DFT results

r2SCAN gives Ca2CuZn (space group P4/mmm) an electric field gradient Vzz at Ca of 0.00 ×10²¹ V/m², an electric field gradient Vzz at Cu of -0.92 ×10²¹ V/m², a Cu-site field-gradient asymmetry parameter of 0.00, a Cu quadrupolar coupling constant CQ (absolute value) of 4.91 MHz, a highest nuclear quadrupole resonance frequency of copper of 2.45 MHz and an electric field gradient Vzz at Zn of 0.28 ×10²¹ V/m².
r2SCAN predicts that FH3KO4P (space group P2_1/c, No. 14) has an electric field gradient Vzz at F of 15.1 ×10²¹ V/m² and a F-site field-gradient asymmetry parameter of 0.08.
r²SCAN+rVV10 predicts that HgI6K2Sn (space group R3, No. 146) has an electric field gradient Vzz at Sn of -2.96 ×10²¹ V/m² and a Sn-site field-gradient asymmetry parameter of 0.00.
r2SCAN gives PSiV (space group C2/m, No. 12) an electric field gradient Vzz at P of 1.09 ×10²¹ V/m² and a P-site field-gradient asymmetry parameter of 0.71.
r²SCAN+U gives Ag4FeF8 (space group C2/m) an electric field gradient Vzz at Fe of 3.55 ×10²¹ V/m² and a Fe-site field-gradient asymmetry parameter of 0.11.
r2SCAN gives Pt3CuAu2 (space group P-3m1) an electric field gradient Vzz at Cu of -2.53 ×10²¹ V/m², a Cu-site field-gradient asymmetry parameter of 0.00, a Cu quadrupolar coupling constant CQ (absolute value) of 13.5 MHz and a highest nuclear quadrupole resonance frequency of copper of 6.73 MHz.
r²SCAN+rVV10 gives PdSb2Sr (space group Cmcm, No. 63) an electric field gradient Vzz at Sr of -0.92 ×10²¹ V/m², a Sr-site field-gradient asymmetry parameter of 0.29, a Sr quadrupolar coupling constant CQ (absolute value) of 6.79 MHz, a highest nuclear quadrupole resonance frequency of strontium of 1.12 MHz, an electric field gradient Vzz at Pd of 2.93 ×10²¹ V/m² and a Pd-site field-gradient asymmetry parameter of 0.22.
r2SCAN gives Mn6ScSi6 (space group P6/mmm, No. 191) an electric field gradient Vzz at Sc of -0.62 ×10²¹ V/m², a Sc-site field-gradient asymmetry parameter of 0.00, a Sc quadrupolar coupling constant CQ (absolute value) of 3.29 MHz, a highest nuclear quadrupole resonance frequency of scandium of 0.706 MHz, an electric field gradient Vzz at Mn of -6.14 ×10²¹ V/m² and a Mn-site field-gradient asymmetry parameter of 0.66.
r2SCAN gives Mn4NiZr5 (space group P4/mmm, No. 123) an electric field gradient Vzz at Ni of -2.13 ×10²¹ V/m², a Ni-site field-gradient asymmetry parameter of 0.00, a Ni quadrupolar coupling constant CQ (absolute value) of 8.36 MHz and a highest nuclear quadrupole resonance frequency of nickel of 4.18 MHz.
r2SCAN predicts that BaIn2MgRh (space group P4/mmm, No. 123) has an electric field gradient Vzz at Ba of 0.54 ×10²¹ V/m², a Ba-site field-gradient asymmetry parameter of 0.00, a Ba quadrupolar coupling constant CQ (absolute value) of 3.07 MHz, a highest nuclear quadrupole resonance frequency of barium of 1.53 MHz, an electric field gradient Vzz at Mg of -3.72 ×10²¹ V/m² and a Mg-site field-gradient asymmetry parameter of 0.00.
r2SCAN predicts that N2Sc7Sn3 (space group I4/mmm, No. 139) has an electric field gradient Vzz at N of 0.88 ×10²¹ V/m², a N-site field-gradient asymmetry parameter of 0.00, a N quadrupolar coupling constant CQ (absolute value) of 0.434 MHz and a highest nuclear quadrupole resonance frequency of nitrogen of 0.326 MHz.
r2SCAN gives NiAs-type TiSb (space group P63/mmc) an electric field gradient Vzz at Ti of -5.84 ×10²¹ V/m², a Ti-site field-gradient asymmetry parameter of 0.03, a Ti quadrupolar coupling constant CQ (absolute value) of 34.9 MHz, a highest nuclear quadrupole resonance frequency of titanium of 7.47 MHz, an electric field gradient Vzz at Sb of 3.49 ×10²¹ V/m² and a Sb-site field-gradient asymmetry parameter of 0.01.
r2SCAN gives Li2Cr2O7·2H2O (space group C2/c, No. 15) an electric field gradient Vzz at Cr of 3.78 ×10²¹ V/m², a Cr-site field-gradient asymmetry parameter of 0.39, a Cr quadrupolar coupling constant CQ (absolute value) of 13.7 MHz and a highest nuclear quadrupole resonance frequency of chromium of 7.02 MHz.
r2SCAN gives Mg2AgAl3 (space group R-3m) an electric field gradient Vzz at Al of -0.40 ×10²¹ V/m², an Al-site field-gradient asymmetry parameter of 1, an Al quadrupolar coupling constant CQ (absolute value) of 1.43 MHz and a highest nuclear quadrupole resonance frequency of aluminum of 0.379 MHz.
r2SCAN predicts that BaCa (space group P4/nmm) has an electric field gradient Vzz at Ba of -0.73 ×10²¹ V/m², a Ba-site field-gradient asymmetry parameter of 0.00, a Ba quadrupolar coupling constant CQ (absolute value) of 4.16 MHz, a highest nuclear quadrupole resonance frequency of barium of 2.08 MHz, an electric field gradient Vzz at Ca of 0.79 ×10²¹ V/m² and a Ca-site field-gradient asymmetry parameter of 0.00.
r2SCAN predicts that Mg2Rh3In (space group Cmmm) has an electric field gradient Vzz at Mg of -0.13 ×10²¹ V/m², a Mg-site field-gradient asymmetry parameter of 0.61, a Mg quadrupolar coupling constant CQ (absolute value) of 0.605 MHz, a highest nuclear quadrupole resonance frequency of magnesium of 0.171 MHz, an electric field gradient Vzz at In of 3.16 ×10²¹ V/m² and an In-site field-gradient asymmetry parameter of 0.79.
r²SCAN+U+rVV10 gives Br6NiRb2 (space group Fm-3m, No. 225) an electric field gradient Vzz at Rb of 0.00 ×10²¹ V/m², an electric field gradient Vzz at Ni of 0.00 ×10²¹ V/m², an electric field gradient Vzz at Br of 42.1 ×10²¹ V/m², a Br-site field-gradient asymmetry parameter of 0.00, a Br quadrupolar coupling constant CQ (absolute value) of 314 MHz and a highest nuclear quadrupole resonance frequency of bromine of 157 MHz.
r2SCAN gives Ga3InMg (space group P2_1/c, No. 14) an electric field gradient Vzz at Mg of 0.96 ×10²¹ V/m², a Mg-site field-gradient asymmetry parameter of 0.75, a Mg quadrupolar coupling constant CQ (absolute value) of 4.60 MHz, a highest nuclear quadrupole resonance frequency of magnesium of 1.27 MHz, an electric field gradient Vzz at In of -5.35 ×10²¹ V/m² and an In-site field-gradient asymmetry parameter of 0.87.
r2SCAN predicts that MoZr (space group P4/nmm, No. 129) has an electric field gradient Vzz at Zr of -0.83 ×10²¹ V/m², a Zr-site field-gradient asymmetry parameter of 0.00, a Zr quadrupolar coupling constant CQ (absolute value) of 3.52 MHz, a highest nuclear quadrupole resonance frequency of zirconium of 1.06 MHz, an electric field gradient Vzz at Mo of 2.84 ×10²¹ V/m² and a Mo-site field-gradient asymmetry parameter of 0.00.
r2SCAN predicts that Mg3Ru2RhSn3 (space group P-62m) has an electric field gradient Vzz at Mg of -1.29 ×10²¹ V/m², a Mg-site field-gradient asymmetry parameter of 0.48, a Mg quadrupolar coupling constant CQ (absolute value) of 6.22 MHz, a highest nuclear quadrupole resonance frequency of magnesium of 1.79 MHz, an electric field gradient Vzz at Ru of 5.29 ×10²¹ V/m² and a Ru-site field-gradient asymmetry parameter of 0.00.
r²SCAN+rVV10 gives ZrAtBr2 (space group Ama2) an electric field gradient Vzz at Zr of -11.7 ×10²¹ V/m², a Zr-site field-gradient asymmetry parameter of 0.14, a Zr quadrupolar coupling constant CQ (absolute value) of 49.8 MHz, a highest nuclear quadrupole resonance frequency of zirconium of 14.9 MHz, an electric field gradient Vzz at At of 41.2 ×10²¹ V/m² and an At-site field-gradient asymmetry parameter of 0.84.
r2SCAN predicts that Fe4VZn (space group F-43m, No. 216) has an electric field gradient Vzz at V of 0.00 ×10²¹ V/m², an electric field gradient Vzz at Fe of -10.4 ×10²¹ V/m², a Fe-site field-gradient asymmetry parameter of 0.00 and an electric field gradient Vzz at Zn of 0.00 ×10²¹ V/m².
r²SCAN+rVV10 gives F8OSb2 (space group C2/m, No. 12) an electric field gradient Vzz at Sb of 19.8 ×10²¹ V/m², a Sb-site field-gradient asymmetry parameter of 0.82, a Sb quadrupolar coupling constant CQ (absolute value) of 260 MHz, a highest nuclear quadrupole resonance frequency of antimony of 70.9 MHz, an electric field gradient Vzz at O of 17.9 ×10²¹ V/m² and an O-site field-gradient asymmetry parameter of 0.16.
r2SCAN gives AgAuBa6Pt2 (space group R3, No. 146) an electric field gradient Vzz at Ag of -1.97 ×10²¹ V/m² and an Ag-site field-gradient asymmetry parameter of 0.00.
r2SCAN predicts that Ag2Mg2Zn3 (space group C2/m, No. 12) has an electric field gradient Vzz at Mg of -0.65 ×10²¹ V/m², a Mg-site field-gradient asymmetry parameter of 0.76, a Mg quadrupolar coupling constant CQ (absolute value) of 3.12 MHz, a highest nuclear quadrupole resonance frequency of magnesium of 0.858 MHz, an electric field gradient Vzz at Ag of 7.23 ×10²¹ V/m² and an Ag-site field-gradient asymmetry parameter of 0.24.
r2SCAN predicts that InMgSc2 (space group Cmcm, No. 63) has an electric field gradient Vzz at Sc of -0.87 ×10²¹ V/m², a Sc-site field-gradient asymmetry parameter of 0.51, a Sc quadrupolar coupling constant CQ (absolute value) of 4.62 MHz, a highest nuclear quadrupole resonance frequency of scandium of 0.964 MHz, an electric field gradient Vzz at Mg of 0.39 ×10²¹ V/m² and a Mg-site field-gradient asymmetry parameter of 0.37.
r²SCAN+U gives K2O8P2V (space group P4bm, No. 100) an electric field gradient Vzz at K of -1.91 ×10²¹ V/m², a K-site field-gradient asymmetry parameter of 0.10, a K quadrupolar coupling constant CQ (absolute value) of 2.79 MHz, a highest nuclear quadrupole resonance frequency of potassium of 1.40 MHz, an electric field gradient Vzz at V of 8.99 ×10²¹ V/m² and a V-site field-gradient asymmetry parameter of 0.00.
r²SCAN+rVV10 gives CeLaRb2Se4 (space group P2/m, No. 10) an electric field gradient Vzz at La of 4.54 ×10²¹ V/m², a La-site field-gradient asymmetry parameter of 0.08, a La quadrupolar coupling constant CQ (absolute value) of 22.6 MHz and a highest nuclear quadrupole resonance frequency of lanthanum of 4.84 MHz.
r2SCAN predicts that Mg3Zr4 (space group P6_3/m, No. 176) has an electric field gradient Vzz at Mg of -0.54 ×10²¹ V/m², a Mg-site field-gradient asymmetry parameter of 0.82, a Mg quadrupolar coupling constant CQ (absolute value) of 2.58 MHz and a highest nuclear quadrupole resonance frequency of magnesium of 0.704 MHz.
r2SCAN gives Al2Pd7Si2 (space group Imm2, No. 44) an electric field gradient Vzz at Al of 1.80 ×10²¹ V/m², an Al-site field-gradient asymmetry parameter of 0.29, an Al quadrupolar coupling constant CQ (absolute value) of 6.39 MHz and a highest nuclear quadrupole resonance frequency of aluminum of 1.89 MHz.
r2SCAN predicts that WCo2Rh (space group Cmcm) has an electric field gradient Vzz at W of -8.22 ×10²¹ V/m², a W-site field-gradient asymmetry parameter of 0.19, an electric field gradient Vzz at Co of 2.34 ×10²¹ V/m², a Co-site field-gradient asymmetry parameter of 0.99, a Co quadrupolar coupling constant CQ (absolute value) of 23.8 MHz and a highest nuclear quadrupole resonance frequency of cobalt of 4.56 MHz.
r2SCAN predicts that MgV4Ru5 (space group P4/mmm) has an electric field gradient Vzz at Mg of 0.06 ×10²¹ V/m², a Mg-site field-gradient asymmetry parameter of 0.00, a Mg quadrupolar coupling constant CQ (absolute value) of 0.297 MHz and a highest nuclear quadrupole resonance frequency of magnesium of 0.089 MHz.